fluorinated monoclinic HfO2(-111), with 18.3 F per nm², one impact of a neutral 35 eV Ar atom, incident along the normal, aimed at a point 0.1 Å from the highest atom, which is F, on a line that passes 0.08 Å from F 1.8 Å above the top and 0.69 Å from Hf at the top, slab at 0 K; r2SCAN molecular dynamics (remark: one trajectory, not a mean); Ar projectile depth at deepest penetration (from the topmost host atom, positive downward): -2.52 Å; distance of closest approach between the projectile and any F atom: 1.42 Å; distance of closest approach between the projectile and any Hf atom: 2.75 Å